Computed values

alpha-Al2O3, Si–O complex (Si_Al–O_i), charge 0, spin 1/2, about C1 symmetry, nucleus: Al with 6 O at 1.83 to 2.03 Å, 1.85 Å from the atom with the most spin / DFT-HSE06 (remark: this charge is never the stable one; the isotropic part lacks core polarization) / aluminum-27 A-tensor principal value closest to zero: -11.8 MHz / ²⁷Al principal hyperfine constant A_ii (middle in magnitude): -13.8 MHz / ²⁷Al principal hyperfine constant A_ii (largest in magnitude): -14.4 MHz
wurtzite AlN (P63mc), Hf–S complex (Hf_Al–S_N), charge 0, spin 1, about C3v symmetry, nucleus: Al with 4 N at 1.89 to 1.93 Å, 4.39 Å from the atom with the most spin / DFT-HSE06 (remark: the isotropic part lacks core polarization) / aluminum-27 A-tensor principal value closest to zero: -1.96 MHz / ²⁷Al principal hyperfine constant A_ii (middle in magnitude): -1.96 MHz / ²⁷Al principal hyperfine constant A_ii (largest in magnitude): -2.33 MHz